r²SCAN predicts that the gold iridium sulfide AuIrS₂ (R-3m, #166) has a highest polar longitudinal optical phonon frequency of 410 cm-1.
r²SCAN gives AgRhTeO₆ (P-31c, #163) (remark: without LO-TO splitting) a highest phonon wavenumber at q = 0 (without LO–TO splitting) of 651 cm-1.
r2SCAN+SOC predicts that holes in CH3NH3AsO2·H2O (P21) has a Seebeck coefficient at 300 K and a carrier concentration of 1e+18 cm⁻³ of 592 μV/K, a Seebeck coefficient at 300 K and a carrier concentration of 1e+19 cm⁻³ of 393 μV/K, a Seebeck coefficient at 300 K and a carrier concentration of 1e+20 cm⁻³ of 196 μV/K and a Seebeck coefficient at 300 K and a carrier concentration of 1e+21 cm⁻³ of 35 μV/K.
r2SCAN+SOC gives Ag3BO3 (R-3c) (remark: The undoped crystal's own electrons and holes change the coefficient by 10 μV/K or more up to 10¹⁸ per cm³ at 900 K, and the second set's often at heavier doping and lower temperature too. Those values hang on the gap, and on giving electrons and holes the same relaxation time. r2SCAN usually makes a gap too narrow. HSE06 gives these bands a gap of 2.20 eV) an intrinsic carrier concentration at 900 K of 2e+17 cm⁻³.
r²SCAN gives wolframite-type GaNbO₄ (600 K) an intragranular κ_lat along the a axis (grain size 100 nm) of 3.6 W/m·K, a κ_L along b in a single 100 nm grain of 2.5 W/m·K and a c-axis lattice thermal conductivity of a single 100 nm grain of 4.2 W/m·K.
r2SCAN+rVV10 gives Cs2CdBr4 (Pnma) a F_vib(50 K) of 10 meV/atom, a F_vib(100 K) of -2 meV/atom, a F_vib(200 K) of -43 meV/atom, a F_vib(298 K) of -96 meV/atom, a F_vib(600 K) of -303 meV/atom and a F_vib(1000 K) of -637 meV/atom.
r2SCAN+U gives h-LiMnBO₃ (600 K) a median velocity of phonons carrying heat along the best-conducting direction of 3.6 km/s and a median lifetime of heat-carrying phonons along the direction of highest thermal conductivity of 2.0 ps.
r²SCAN gives the calcium lanthanum gallium sulfide CaLaGa₃S₇ (P2₁, #4) a F_vib(50 K) of 38 meV/atom, a F_vib(100 K) of 34 meV/atom, a F_vib(200 K) of 17 meV/atom, a F_vib(298 K) of -11 meV/atom, a F_vib(600 K) of -136 meV/atom and a F_vib(1000 K) of -362 meV/atom.
r²SCAN predicts that BeAs2 (P21/c) (at 600 K) has a median mean free path of heat carriers of 160 nm, a median phonon group velocity (heat-carrying modes) of 2.9 km/s and a median relaxation time τ of the heat carriers of 50 ps.
r²SCAN predicts that the barium gallium niobium oxide Ba₂GaNbO₆ (Fm-3m, #225) (300 K) has a cubic anharmonic force as a percentage of the harmonic force at classical thermal displacements of 14, a four-phonon scattering as a percentage of all scattering of heat-carrying phonons of 6 and a 100 × κ_C/(κ_P + κ_C) of 7.
r2SCAN+rVV10 predicts that BaYCuSe3 (Cmcm) (remark: without LO-TO splitting) has a highest phonon wavenumber at q = 0 (without LO–TO splitting) of 210 cm-1.
r²SCAN predicts that the yttrium zirconium oxide Y₆ZrO₁₂ (R-3, #148) has a square root of the c-axis mean-square displacement (MSD) of Y at 298 K of 0.064 angstrom, a root-mean-square displacement of yttrium perpendicular to the c axis at 298 K of 0.065 angstrom, a square root of the c-axis mean-square displacement (MSD) of Zr at 298 K of 0.065 angstrom, a root-mean-square displacement of zirconium perpendicular to the c axis at 298 K of 0.058 angstrom, a square root of the c-axis mean-square displacement (MSD) of O at 298 K of 0.079 angstrom and a root-mean-square displacement of oxygen perpendicular to the c axis at 298 K of 0.078 angstrom.
r2SCAN+rVV10 gives C4H6O4 (P21/c) a first moment of the normalized carbon partial phonon density of states of 910 cm-1, a first moment of the normalized hydrogen partial phonon density of states of 1673 cm-1 and a first moment of the normalized oxygen partial phonon density of states of 506 cm-1.
r2SCAN+SOC predicts that electrons in Nb2MoO8 (P1) has a Seebeck coefficient at 600 K and a carrier concentration of 1e+18 cm⁻³ of -640 μV/K, a Seebeck coefficient at 600 K and a carrier concentration of 1e+19 cm⁻³ of -443 μV/K, a Seebeck coefficient at 600 K and a carrier concentration of 1e+20 cm⁻³ of -253 μV/K and a Seebeck coefficient at 600 K and a carrier concentration of 1e+21 cm⁻³ of -122 μV/K.
r²SCAN gives the vanadium boride V₃B₄ (Immm, #71) a NN B–B separation of 1.72 angstrom and a nearest-neighbour V–B distance of 2.20 angstrom.
r²SCAN predicts that ordered InAs₀.₂₅P₀.₇₅ (Amm2, #38) has a valence band edge slope dE_v/dT at 300 K with fixed lattice parameters of 0.13 meV/K, a zero-point shift ΔE_VBM without lattice expansion of 22 meV and a phonon-induced shift of the valence band top at T = 300 K in a fixed cell of 51 meV.